formula; space group; system; theory; result
V2MoCr; P4/mmm, #123; (1 1 0) face, t_film = 4.2 Å; HSE06; electronic density of states near the Fermi level (within about 0.2 eV) 0.902 states/eV per atom
UBN; Cmcm, #63; (1 0 0) face, t_film = 7.1 Å; PBEsol+SOC; work function φ 3.39 eV